Within PET-OMAD-S (machine-learned potential), ScTi2NbC4 in Imma is found to have a Debye temperature from elastic constants of 804.1 K.
La2ScAlO6 in R-3 was studied in MACE-MPA-0 (machine-learned potential), where its Debye temperature from elastic constants equals 490.7 K.
Within PET-OMAD-S (machine-learned potential), Au2Y2Sr2Se3S3 in No. 6 is found to have a Debye temperature from elastic constants of 236.2 K.
intermetallic PdPt5CoAl2 in No. 42 was studied in EAM (force field), where its Debye temperature from elastic constants equals 285.1 K.